crystal & symmetry & system & theory & dilatation ΔV/V [%] \\
\hline
rhombohedral AgAsSe$_{2}$ & R$\bar{3}$m, #166 & at p = 1 GPa & r2SCAN meta-GGA & -1.335 \\
trigonal hafnium tantalum tin sulfide (HfTaSnS$_{6}$) & P3m1, #156 & at p = 3 GPa & PBE+D3(BJ) & -6.277 \\
Pd2TeSe & P-6m2 & at 1 GPa & GGA-PBEsol & -1.302 \\
rhombohedral CuOSbSe & R3m, #160 & at p = 4 GPa & GGA-PBEsol & -4.645 \\
CaAl2HfO6 & R32 & at 7.5 GPa & r2SCAN meta-GGA & -3.388 \\
tetragonal AsGe$_{2}$N$_{4}$Tl & I$\bar{4}$, #82 & at p = 8 GPa & GGA-PBEsol & -9.141 \\
trigonal lanthanum scandium oxide (LaScO$_{3}$) & P3m1, #156 & at p = 6 GPa & GGA-PBEsol & -4.271 \\
trigonal AuKO$_{6}$Se & P312, #149 & at p = 4 GPa & GGA-PBE & -7.390 \\
AgLaO6V2 & P4/mmm & at a pressure of 2 GPa & GGA-PBE & -1.022 \\
trigonal Ga$_{2}$SeTe & P3m1, #156 & at p = 2 GPa & r2SCAN+D3(BJ) & -5.925 \\
tetragonal FO$_{2}$Ta & P4$_{2}$/mmc, #131 & at p = 3 GPa & GGA-PBE & -1.580 \\
rhombohedral Al$_{3}$As$_{2}$InP$_{2}$ & R3m, #160 & at p = 1 GPa & GGA-PBEsol & -1.304 \\
PbCd2ZnSe4 & P3m1 & at 3 GPa & GGA-PBE & -6.428 \\
tetragonal sodium iridium oxide (Na$_{4}$IrO$_{4}$) & I4/m, #87 & at p = 5 GPa & GGA-PBEsol & -7.197 \\
hexagonal Cu$_{2}$IP & P$\bar{6}$m2, #187 & at p = 6 GPa & PBE+D3(BJ) & -9.822 \\
trigonal In$_{2}$LaO$_{6}$Sb & P$\bar{3}$m1, #164 & at p = 6 GPa & GGA-PBEsol & -3.854 \\
trigonal CoAl$_{2}$ intermetallic & P$\bar{3}$m1, #164 & at p = 4 GPa & GGA-PBEsol & -2.959 \\
trigonal Li$_{2}$O$_{4}$SiSr & P3$_{1}$21, #152 & at p = 10 GPa & GGA-PBEsol & -8.306 \\
LaLuAl2O6 & P4/mmm & at 4 GPa & GGA-PBE & -1.908 \\
hexagonal indium gallium aluminum selenide (In$_{2}$GaAlSe$_{6}$) & P$\bar{6}$m2, #187 & at p = 1.5 GPa & GGA-PBEsol & -2.200 \\
tetragonal S$_{2}$Sb$_{2}$Te & I4/mmm, #139 & at p = 4.5 GPa & r2SCAN meta-GGA & -7.167 \\
CuSbSe2 & R3m & at 0.5 GPa & GGA-PBE & -1.549 \\
tetragonal hafnium zirconium oxide (HfZr$_{3}$O$_{8}$) & P4/mmm, #123 & at p = 2.5 GPa & GGA-PBEsol & -0.936 \\
tetragonal LaNi$_{2}$Sn$_{2}$ intermetallic & I4/mmm, #139 & at p = 8 GPa & r2SCAN meta-GGA & -6.836 \\